Computed values

When BaPtSe [Cmcm] is calculated with HSE, the formation energy is -1.34 eV/atom.

We ran vdW-DF3-opt2 on CaClF3Pb [#129] and found that its formation energy is -3.04 eV/atom.

When Al2MoSi2Tc [#99] is calculated with r²SCAN, the formation energy is -0.49 eV/atom.

When B10H4K4O19 [#15] is calculated with r²SCAN, the formation energy is -2.35 eV/atom.

We ran r²SCAN on CdGaInSe4 [#82] and found that its formation energy is -0.74 eV/atom.

We ran r²SCAN on Ge2NiY [#71] and found that its formation energy is -0.73 eV/atom.

We ran r²SCAN on AlGeNi2 [#225] and found that its formation energy is -0.35 eV/atom.

When NaPtTl [#216] is calculated with r²SCAN, the formation energy is -0.17 eV/atom.

When Cs2CaSnH6 [Amm2] is calculated with r²SCAN, the formation energy is -0.28 eV/atom.

When Rh2YZn3 [#65] is calculated with r²SCAN, the formation energy is -0.57 eV/atom.

When Al5B4HfMg2 [#187] is calculated with r²SCAN, the formation energy is -0.24 eV/atom.

When As3NaTh2 [#71] is calculated with r2SCAN+rVV10, the formation energy is -1.31 eV/atom.

We ran r2SCAN+rVV10 on HfS5Sb2 [#12] and found that its formation energy is -0.86 eV/atom.

We ran r²SCAN on P2RuSi2 [#9] and found that its formation energy is -0.39 eV/atom.

When As2InRb3 [#72] is calculated with r2SCAN+rVV10, the formation energy is -0.59 eV/atom.

When Ac2AsTe [#194] is calculated with GGA-PBEsol, the formation energy is -1.52 eV/atom.